Task: estimate the LAK on r2SCAN geometries result for a Ga atom (bonded to 4 O; 3.49 Å from the defect) at an O vacancy holding one H (charge -1; as H on metal; the missing O was bonded to 1 In and 2 Ga; nearest metals Ga at 1.5 Å, Ga at 1.7 Å, In at 2.7 Å, Zn at 3.1 Å and In at 3.5 Å) in amorphous In-Ga-Zn oxide (In:Ga:Zn = 1:3:2) (remark: such values missed their lab check; a learned potential made the glass; metals trap two of the electrons, and in HSE06 such forms are almost never as stable as charge +1).
Answer: C_Q (e²qQ/h) of ⁷¹Ga -13.9 MHz

Q: What does ωB97M-V//ωB97X-D3(BJ) give for the product complex of the gas-phase reaction Si(OCH3)3(CH2CH2CH3) + Si(OH)(NH2)3 → Si(NH2)3(OSi(OCH3)2(CH2CH2CH3)) + CH3OH (singlet; second reactant: a molecular model of a silanol on nitride; surface modeled: silicon nitride) (remark: not checked against measurements)?
A: The ΔH_298 with respect to the isolated reactants is -60.3 kJ mol⁻¹.

Q: What does r2SCAN on r2SCAN+rVV10 geometries give for a surface Ir atom (bonded to 9 Ir, and to Zr of the adsorbate; 0.1 Å above the adsorbate-free surface's top heavy atom) beside reacted ZrCp(NMe2)3 (split into C9H17N2Zr (on Ir) and C2H6N (on Ir)) on bare Ir(111) surface (θ = 0.98 nm⁻²) (remark: other products may be lower)?
A: The Bader atomic charge q(Ir) in the electronic ground state is -0.39 e and the QTAIM charge of Ir in the presence of the core hole, including the hole's charge is -0.51 e.

Q: What does GGA-PBEsol give for pseudomorphic Fe on graphene (remark: the same calculation in r2SCAN+rVV10 missed its lab check on wetting)?
A: The incremental formation energy per atom of layer 1 vs. unstrained bulk metal (negative values indicate wetting) is 1.78 eV, the differential formation energy per atom of monolayer 2 (reference: unstrained bulk metal) is -0.04 eV, the differential formation energy per atom of monolayer 3 (reference: unstrained bulk metal) is 0.14 eV, the Δγ = (EML/sub − E_sub − N E_bulk)/A is 5.44 J/m^2 and the Eb per atom at 1 ML vs. free atoms (positive = bound) is 3.88 eV.

Q: What does harmonic transition-state theory on rev-vdW-DF2 give for the H-transfer step from adsorbed CHCHCHC to the Rh(211) surface, CHCHCHC* → CCHCHC* + H* (remark: this method missed its lab check on barriers)?
A: The log10(kf/s⁻¹) at 200 °C is 6.8, the log10(kf/s⁻¹) at 300 °C is 7.9, the log10(kf/s⁻¹) at 400 °C is 8.8 and the 300 °C reverse rate constant per site at unit coverages, log10(k/s⁻¹) is 5.8.

Task: estimate the r2SCAN+rVV10 result for Si/Ce co-substituted Pca2₁ ZrO2 (Si on 6.25% of cation sites, Ce on 6.25% of cation sites) (zero external stress, random alloy modelled by one Zr28Si2Ce2O64 SQS).
Answer: density 5.960 g/cm^3 and effective polar-mode frequency 287 cm⁻¹

Task: estimate the transition-state theory on rev-vdW-DF2//r2SCAN+rVV10 (no better than guessing on published processes) result for the initial uptake of tetrakis(dimethylamido)hafnium with no inhibitor on clean Pt(111) vs. amorphous HfO2 with 6.7 OH/nm² (p_precursor = 10 Pa) (remark: this method missed its lab check on sticking probabilities; first steps on ideal surfaces, not a film's selectivity; one patch of a glass that a learned potential made; this approach missed its lab check on selectivity; uptake on Pt(111) may be too high).
Answer: log10 of the relative uptake rate on Pt(111) versus HfO2 at 150 °C 0.0, log10 of the relative uptake rate on Pt(111) versus HfO2 at 250 °C 0.0 and log10 of the relative uptake rate on Pt(111) versus HfO2 at 350 °C 0.2

Task: estimate the HSE06-D3(BJ)//r2SCAN+rVV10 result for tricarbonyl(trimethylenemethane)ruthenium adsorbed on a full inhibitor layer of ethanol (bound by EtOH + OH* → C2H5O* + H2O; 4.7 per nm²) on OH-terminated amorphous Ta2O5 (4.7 OH nm⁻²) (1.27 nm² supercell) (remark: not checked against measurements; one patch of a glass that a learned potential made; the slab has a lower form).
Answer: ΔE_ads for the molecularly adsorbed state (negative = stable) -0.55 eV

Task: estimate the HSE06 on r2SCAN geometries result for an O atom (bonded to 1 In and 2 Zn; to 1 In, 1 Ga and 2 Zn without the defect; 3.82 Å from the defect) at an O vacancy holding one H (charge -1; as H on metal; the missing O was bonded to 1 In, 1 Ga and 2 Zn; nearest metals In at 1.9 Å, Ga at 1.9 Å, Zn at 2.4 Å, Zn at 2.4 Å and Zn at 3.4 Å) in amorphous indium gallium zinc oxide with an atomic ratio of In:Ga:Zn = 2:1:3 (remark: such values missed their lab check; a learned potential made the glass; it may ionize in a larger cell; metals trap two of the electrons, and in HSE06 such forms are almost never as stable as charge +1).
Answer: electric quadrupole coupling constant C_Q of the O-17 nucleus 2.70 MHz

Q: What does r²SCAN give for the Σ27 (552)[1-10] symmetric tilt grain boundary in bcc Nb (remark: not checked against measurements)?
A: The W_sep referenced to bulk-cut surfaces after relaxation is 3.65 J/m^2 and the ideal work of cleavage of the bulk crystal on the GB planes is 4.87 J/m^2.

Q: What does TASK on r2SCAN geometries give for InGaZnO4 (space group R3m) doped with 3.1×10²¹ cm⁻³ Ce on 25% of the Ga sites (periodically doped crystal, Ga and Zn segregated by layer, neutral dopants, cell held at the pristine r2SCAN size and shape, no spin-orbit interaction) (remark: the same calculation in HSE06 missed its lab check; dopant states pin the Fermi level, so the carrier count is an estimate)?
A: The optical effective mass along the c axis (undoped host, rigid bands, same electron concentration) is 0.367 m0 and the m_opt,⊥c (undoped host, RBA, matched electron concentration) is 0.358 m0.

Task: estimate the ωB97M-V//r2SCAN+rVV10 result for the etch step (*Ge)2GeF2 + HF(g) → (*Ge)GeF3 + *GeH (HF breaking the Ge-Ge back bond; once the site has reacted with 1 HF) on 2×1-reconstructed Si0.5Ge0.5(100) surface, one H per dimer atom (1.22 nm² surface cell) (remark: not checked against measurements; one random arrangement of the alloy).
Answer: adsorption energy of the unreacted molecule (negative = exothermic) -0.44 eV and energy change from the separated reactants to the product -0.13 eV

Task: estimate the ωB97X-D3(BJ) result for the transition state of the gas-phase reaction Ru(C2H5)Cp(CO)2 + SiH(NH2)3 → RuH(C2H5)(CO)2 + Si(NH2)3(cyclo[CHCHCHCHCH]) (singlet path; second reactant: a molecular model of a hydride on nitride; surface modeled: silicon nitride) (remark: another of the model's groups binds in the highest saddle, which may lie too low).
Answer: bond-breaking Ru···C distance 2.35 angstrom, MBO(Ru–C) for the breaking bond 0.27, bond-breaking Si···H distance 1.71 angstrom, MBO(Si–H) for the breaking bond 0.48, d(Ru–H) of the forming bond 1.74 angstrom and Mayer's bond order for the nascent ruthenium-hydrogen bond 0.43

Q: What does a collision-limit estimate on r2SCAN-D4//PBE0-D3(BJ) give for the gas-phase reaction Ni(CO)3(PF3) → Ni(CO)3 + PF3 (remark: not checked against measurements)?
A: The log10(k∞,max/s⁻¹) at 200 °C is 4.3, the log10(k∞,max/s⁻¹) at 300 °C is 6.8 and the log10(k∞,max/s⁻¹) at 400 °C is 8.5.

Q: What does r2SCAN ΔSCF give for As on the N site adjacent to As on the N site in alpha-GaN (charge 0, atom: N with 4 Ga at 1.91 to 1.95 Å, 3.4 Å from the defect) (remark: such values missed their lab check)?
A: The ΔBE(N 1s) vs. defect-free bulk is -0.12 eV, the initial-state term of ΔEB(N 1s) (defective minus perfect crystal) is -0.10 eV and the ΔEB(N 1s) due to final-state effects (vs. the pristine host) is -0.02 eV.

Task: estimate the optB88-vdW//rev-vdW-DF2 result for the reaction AlCpCl* → AlCl* + (Cp)* on Al-terminated RuAl(100) (remark: the same calculation in rev-vdW-DF2 missed its lab check; no saddle, and the path may rise further).
Answer: energy of the highest point on the proposed path relative to the adsorbed reactant 0.31 eV

Q: What does BEEF-vdW on rescaled rev-vdW-DF2 geometries give for O in place of one Ni atom in the top plane of the ferromagnetic Ni(111) surface (O shifts off the site during geometry optimization) (remark: the same calculation in rev-vdW-DF2 missed its lab check on pure metals; metastable, as the impurity lies lower away from the site)?
A: The reaction energy for replacing one Ni with O, consuming H2O(g) and forming H2(g) and ferromagnetic Ni(s) is 1.38 eV and the segregation energy relative to the equivalent site 4.0 Å below the surface (negative if this site is favored) is -1.70 eV.

Q: What does harmonic transition-state theory on RPBE//rev-vdW-DF2 give for the decomposition of chemisorbed or physisorbed CH3N(CH3)CH2CN(CH2)CH3 to surface-bound CH3N(CH3)CH2CN(CH)CH3 and H on Al/Co-terminated CoAl(110)?
A: The log10(kf/s⁻¹) at 200 °C is 9.8, the log10(kf/s⁻¹) at 300 °C is 10.4, the log10(kf/s⁻¹) at 400 °C is 10.8 and the 300 °C reverse rate constant per site at unit coverages, log10(k/s⁻¹) is 5.6.

Task: estimate the RPBE ΔSCF on r2SCAN+rVV10 geometries result for a C atom (in C8H8O2Ru; bonded to H, 2 C and Ru; one of 4 alike) of reacted tricarbonyl(1,3-cyclohexadiene)ruthenium (split into C8H8O2Ru (on W) and CO (on W)) on bare W(110) surface (θ = 0.88 nm⁻²) (remark: not checked against measurements; other products may be lower).
Answer: core-level C 1s binding-energy shift (relative to C bonded to H, 2 C and Ru in gaseous Ru(chd)(CO)3, 1.43, 1.51 and 2.22 Å from its heavy neighbours, after adding the adsorbate-free surface's work function) -1.66 eV

Task: estimate the HSE result for an N dangling bond (backed by two Al and one Ga) near the interface of SiO2 on the polar faces of Al0.25Ga0.75N (1.0 Å from the SiO2/N-face Al0.25Ga0.75N(000-1) interface (interface 2), on the Al0.25Ga0.75N side) (remark: one site in one model).
Answer: net spin magnetic moment in charge state 0 1 μB, d_min of the N atom (bond to Al, q = 0) 1.883 angstrom, IAO partial charge on N (charge state 0) -0.67 e and Hirshfeld spin on the main spin-bearing atom, N, q = 0 0.74 μB

Task: estimate the HSE06 on r2SCAN geometries result for an In atom (neighbours O at 2.07, 2.14, 2.19, 2.21, 2.22 and 2.42 Å; nearest metal Zn at 2.93 Å; 5.64 Å from the defect) at an O vacancy (charge +1; the missing O was bonded to 2 In and 2 Zn; nearest metals In at 2.0 Å, Zn at 2.1 Å, In at 2.2 Å, Zn at 2.6 Å and Ga at 3.6 Å) in amorphous indium gallium zinc oxide with an atomic ratio of In:Ga:Zn = 5:1:6 (remark: not checked against measurements; a learned potential made the glass; this method's Ga and In couplings were 30 to 70% too small in two measured radicals; the isotropic part lacks core polarization; this form is never the stable one in HSE06).
Answer: isotropic hyperfine constant A_iso of ¹¹⁵In 36.4 MHz, principal hyperfine parameter Aii of ¹¹⁵In (smallest in magnitude) 33.5 MHz, ¹¹⁵In hyperfine coupling tensor principal component (intermediate in magnitude) 33.8 MHz and A_max(¹¹⁵In) (hyperfine principal value of largest magnitude) 41.8 MHz

Task: estimate the PBEsol on HSE06 geometries result for a Ga vacancy adjacent to an As vacancy in zinc-blende GaAs (F-43m) (charge +1, spin 1/2, about Cs symmetry, nucleus: Ga with 4 As at 2.45 to 2.47 Å, 2.45 Å from the atom with the most spin) (remark: sensitive to the k-mesh; the isotropic part lacks core polarization).
Answer: ⁶⁹Ga isotropic hyperfine coupling -21.2 MHz and Ga-69 dipolar hyperfine constant A_dip (A∥ = A_iso + 2A_dip) 2.46 MHz

Q: What does optB88-vdW//rev-vdW-DF2 give for CH3F* ⟶ CH3* + F* at the Si-terminated (011) facet of PtSi (lattice constants b < a < c) (remark: the same calculation in rev-vdW-DF2 missed its lab check)?
A: The activation energy (Ea) relative to the adsorbed reactant state is 0.34 eV and the apparent activation energy relative to the gas-phase reactant is 0.08 eV.

Q: What does r²SCAN give for a Ga atom (bonded to 4 O and 1 H; to 4 O without the defect; 1.83 Å from the defect) at interstitial H (charge -1; as H on metal; nearest metals Zn at 1.6 Å, Ga at 1.8 Å, In at 3.0 Å, In at 3.2 Å and Zn at 3.3 Å) in amorphous indium gallium zinc oxide with an atomic ratio of In:Ga:Zn = 2:1:1 (remark: such values missed their lab check; a learned potential made the glass; usually not the lowest form at this charge)?
A: The C_Q (e²qQ/h) of ⁷¹Ga is 24.2 MHz and the EFG asymmetry parameter η is 0.74.

Task: estimate the LAK on r2SCAN geometries result for an In atom (bonded to 6 O; 3.81 Å from the defect) at an O vacancy (charge 0; the missing O was bonded to 2 In, 1 Ga and 1 Zn; nearest metals Ga at 1.3 Å, In at 2.0 Å, In at 2.4 Å, Zn at 2.5 Å and In at 3.5 Å) in amorphous indium gallium zinc oxide with an atomic ratio of In:Ga:Zn = 4:1:1 (remark: such values missed their lab check, which had only other elements; a learned potential made the glass).
Answer: C_Q (e²qQ/h) of ¹¹⁵In 248 MHz

Task: estimate the rev-vdW-DF2 result for substitutional Zr on one Si site 6.1 Å below the Si-terminated CoSi2(111) surface.
Answer: Zr height above the topmost atoms of the clean surface -6.06 angstrom, displacement Δr of Zr from its nominal lattice site 0.03 angstrom, shortest d(Zr–Co) 2.43 angstrom, shortest d(Zr–Si) 2.77 angstrom, net charge on zirconium (Bader partitioning) 1.36 e and maximum atomic displacement d_max in the host 0.25 angstrom

Task: estimate the GGA-PBEsol result for polar o-phase (Pca21) Hf0.75Zr0.25O2 containing uncompensated O vacancies at a site concentration of 3.12% (zero pressure, single Hf24Zr8O62 SQS realization, uniform (no nucleation or domain walls) switching via Pbcm with through-plane O displacement past the cations) (remark: the same calculation in r2SCAN+rVV10 missed its lab check; real films switch at far lower fields).
Answer: ideal coercive field from the steepest point of the switching energy profile, forward 15.6 MV/cm and intrinsic coercive field from max. dE/dP along the path, backward switching 15.5 MV/cm

Task: estimate the ωB97X-D3(BJ) result for gaseous YH2(OH) (name: dihydrido(hydroxo)yttrium).
Answer: distance from the yttrium centre to a ligand hydrogen atom 2.018 angstrom, Y–O distance 1.999 angstrom, θ(H–Y–H) 121 ° and angle H-Y-O 119 °

Q: What does HSE06 on r2SCAN geometries give for an O atom (bonded to 2 In and 2 Ga; 3.06 Å from the defect) at an O vacancy (charge +2; the missing O was bonded to 2 In and 2 Ga; nearest metals Ga at 2.0 Å, In at 2.4 Å, In at 3.0 Å, Ga at 3.1 Å and In at 3.3 Å) in a-InGaO (In:Ga = 1:5) (remark: such values missed their lab check; a learned potential made the glass; includes a lasting rearrangement of the glass)?
A: The electric quadrupole coupling constant C_Q of the O-17 nucleus is 2.22 MHz.

Q: What does a collision-limit estimate on CCSD(T)//PBE0-D3(BJ) give for the gas-phase reaction Ga(NMe2)(OH)2 → Ga(OH)2 + NMe2 (remark: not checked against measurements)?
A: The log10(k∞,max/s⁻¹) at 200 °C is -15.9, the log10(k∞,max/s⁻¹) at 300 °C is -9.8 and the log10(k∞,max/s⁻¹) at 400 °C is -5.6.

Q: What does PBEsol + SOC + Landauer transport give for the (31-42) twin boundary in WC-type WC (remark: the same calculation in r2SCAN missed its lab check on pure metals' clean boundaries)?
A: The resistance–area product (RA) is 6.50 fΩ m², the ⟨R⟩, average electron reflection probability is 64.4 % and the Landauer–Büttiker conductance per unit area is 0.09908 ×10¹⁵ S/m².

Q: What does r2SCAN+rVV10//rev-vdW-DF2 give for the dissociation of adsorbed H2O into adsorbed OH and H on O-covered, Si-terminated tetragonal MoSi2(112) (14.5 O nm⁻²) (surface cell area 1.24 nm²) (remark: the same calculation in rev-vdW-DF2 missed its lab check on clean surfaces' barriers; the surface itself rearranges; the layer has a lower arrangement that the search missed; the barrier may be too high, as the path starts above the reactants' lowest state; the layer rearranges into a higher form than its reference, and a lower one may exist; may include a further rebuilding of the surface)?
A: The activation energy (Ea) relative to the adsorbed reactant state is 1.40 eV.